DFT results

According to r²SCAN, NpAcLiO₅ (No. 15) has a V/N of 15.1 Å³ per atom. At the r2SCAN+rVV10 level, BeLiBr₃ (No. 11) shows a V/N of 23.9 Å³ per atom. According to r²SCAN, Sc5Co2Ag (I4/mcm) has a V/N of 19.1 Å³ per atom. According to r²SCAN, Ir₅RuV₆ (No. 10) has a V/N of 13.7 Å³ per atom. At the r²SCAN level, Sr3Au3Ga8 (C2/m) shows a V/N of 20.8 Å³ per atom. According to r²SCAN, Sn₂FeLa (No. 2) has a V/N of 25.0 Å³ per atom. According to r²SCAN, AuSc₅Sb₂ (No. 55) has a V/N of 22.9 Å³ per atom. At the r²SCAN level, AuRhGe₂ (No. 166) shows a V/N of 17.3 Å³ per atom. According to r²SCAN, V12IrGe3 (Pmmm) has a V/N of 13.3 Å³ per atom. At the r²SCAN level, TaSi (No. 71) shows a V/N of 16.4 Å³ per atom. According to r2SCAN+rVV10, La₆NTe₅ (No. 12) has a V/N of 30.9 Å³ per atom. According to r²SCAN, InLa₂CaC (No. 123) has a V/N of 27.7 Å³ per atom. According to r²SCAN, Ga₅Ni₆Mg (No. 65) has a V/N of 12.2 Å³ per atom. According to r²SCAN, In₃AgLa₄ (No. 123) has a V/N of 30.1 Å³ per atom. At the r2SCAN+U level, DyFe₃B₄O₁₂ (No. 152) shows a V/N of 9.9 Å³ per atom. According to r²SCAN, Pt₆Rh₅Mo (No. 71) has a V/N of 14.6 Å³ per atom.